Calculated properties

Calculations on a Fe-on-Mo substitution in 2H-MoSe2 with DD-RSH-CAM (remark: this method missed its lab check) yield a highest stable charge state of 0.00 e.
With PBEsol on r²SCAN geometries, we obtain for an extra Rh atom in borosilicate glass with four B to 15 Si (charge 0, mean over cells' lowest sites) (remark: not checked against measurements; the glass is a bond-switching model) a solution energy referenced to bulk Rh of 4.37 eV and a solution energy relative to an isolated Rh atom of -2.30 eV.